At the HSE06+D3 level, Te substituting for I (site 1 of 2) in NbBr2I2 (Immm) (1 in 16) shows a calculated widest gap near the Fermi level of 1.359 eV, a calculated gap between filled and empty levels of 1.359 eV, a net spin moment of the cell of 1 μB and a largest spin moment on one atom of 0.439 μB.
At the r²SCAN level, the Al_{Zn} defect (site 2 of 2) in CdS3Zn2 (P63mc) (1-in-16 replacement) (remark: doubtful: the moment doesn't fit the electron count, so bands are partly filled on this k-mesh) shows a calculated widest gap near the Fermi level of 1.872 eV and a calculated gap between filled and empty levels of 0.000 eV.
At the r2SCAN0 level, the Au_{Si} defect in HP3-silicon disulfide (1-in-8 replacement) shows a calculated widest gap near the Fermi level of 2.567 eV, a calculated gap between filled and empty levels of 0.000 eV, a net spin moment of the cell of 1 μB and a largest spin moment on one atom of 0.129 μB.
At the r²SCAN level, Mg2O5Zn3 (Cm) shows a calculated widest gap near the Fermi level of 2.120 eV and a calculated gap between filled and empty levels of 2.120 eV. Experimentally, Zn0.6Mg0.4O (alloy, wurtzite, P63mc) has an optical gap of 4.35 eV (film, 298 K, direct-gap plot, excitonic edge, barrier layer, optical transmittance).
At the HSE06 level, a neutral Hf-on-Al antisite (site 2 of 2) in Sr3Al2Hf3O12 (R3) (40-atom cell) (remark: doubtful: the moment doesn't fit the electron count, so bands are partly filled on this k-mesh) shows a calculated widest gap near the Fermi level of 5.615 eV, a calculated gap between filled and empty levels of 0.000 eV, a net spin moment of the cell of 0.750 μB and a largest spin moment on one atom of 0.082 μB.
According to GW (G₀W₀@HSE06), BeCdSe2 (I-42d) has a calculated widest gap near the Fermi level of 3.010 eV and a calculated gap between filled and empty levels of 3.010 eV.
At the DD-r2SCANH level, the Ni_{Ge} defect in alpha-PbO2-type germania (Pbcn) (1-in-8 replacement) (remark: doubtful) shows a calculated widest gap near the Fermi level of 3.415 eV. As measured, undoped GeO2 (rutile, P42/mnm) has a band gap of 4.68 eV.
According to TASK, MgPbSSe (P2/m) has a calculated widest gap near the Fermi level of 1.683 eV and a calculated gap between filled and empty levels of 1.683 eV.
At the HSE06 level, the Vac_{Se}[0] defect (site 1 of 3) in Pb5SSe3Te (Cm) (periodic cell with 30 atoms) shows a calculated widest gap near the Fermi level of 0.585 eV and a calculated gap between filled and empty levels of 0.585 eV.
At the TPSS level, SrTa2O6 (strontium metatantalate) (P4/mmm) shows a calculated widest gap near the Fermi level of 2.235 eV and a calculated gap between filled and empty levels of 2.235 eV. Experimentally, SrTa2O6 (orthorhombic, Pnma) has a band gap of 4.4 eV.
According to HSE06, the Va_{Mg}[0] defect (site 1 of 3) in Mg5O6V (C2/m) (periodic cell with 36 atoms) has a calculated widest gap near the Fermi level of 1.539 eV, a calculated gap between filled and empty levels of 0.097 eV, a net spin moment of the cell of 7 μB and a largest spin moment on one atom of 2.027 μB.
At the HSE06 level, the O_{N} defect (site 3 of 7) in In3N7Sc4 (Imm2) (1-in-14 replacement) (remark: doubtful: the k-mesh, or the interpolation on it, may be too coarse) shows a calculated widest gap near the Fermi level of 2.175 eV.
At the HSE06 level, the P_{Se} defect in CdMgSe2 (P-4m2) (1-in-16 replacement) shows a calculated widest gap near the Fermi level of 1.211 eV, a net spin moment of the cell of 1 μB and a largest spin moment on one atom of 0.415 μB.
According to r2SCAN+D3(BJ), the Xe_{i}[0] defect in BiCuSe3Sr (P-1) (periodic cell with 36 atoms) has a calculated widest gap near the Fermi level of 0.915 eV and a calculated gap between filled and empty levels of 0.915 eV.
According to DD-r2SCANH, Na2ScAgCl6 (R3) has a calculated widest gap near the Fermi level of 6.326 eV and a calculated gap between filled and empty levels of 6.326 eV.
According to HSE06, the Se_{Sb} defect in Al2PSb (I-42d) (1-in-10 replacement) has a calculated widest gap near the Fermi level of 1.753 eV and a calculated gap between filled and empty levels of 0.000 eV.